Computed values

* AgCuGa₄ in P4/mmm, substitutional lead impurity at the silver site, 1 of 4 replaced: HSE12 density of states within about 0.4 eV of the Fermi level 0.243 states/eV per atom
* Cu3Ga3S2O4 in P-1: GGA-PBEsol formation energy -1.0 eV/atom
* BaMgO₂ in P4/nmm, (100)-oriented surface, thickness t = 7.8 Å: HISS theoretical smallest direct gap 4.472 eV
* Cd₅ZnSe₃Te₃ in P3m1, neutral selenium on the tellurium site (site 1 of 3), 36-atom supercell, referenced to the pure elements: r2SCAN meta-GGA formation energy -0.5 eV